Relaxed structures from a DFT study of the gas-phase protolysis Ga(CH3)3 + PH3 → Ga(CH3)2(PH2) + CH4

They can include metastable forms and fragments. Learned potentials proposed many of the starting structures.

A free molecule (2 C, 1 Ga, 8 H and 1 P atoms, singlet), relaxed in ωB97X-D3(BJ):
12
pbc="F F F"
Ga -0.005 0.048 0.18
C -1.375 0.997 -0.867
H -1.168 0.894 -1.946
H -2.366 0.548 -0.689
H -1.431 2.068 -0.626
C 0.31 -1.879 -0.065
H 1.094 -2.272 0.598
H -0.619 -2.443 0.125
H 0.601 -2.086 -1.108
P 1.159 1.184 1.817
H 1.383 2.352 1.045
H 2.416 0.589 1.536
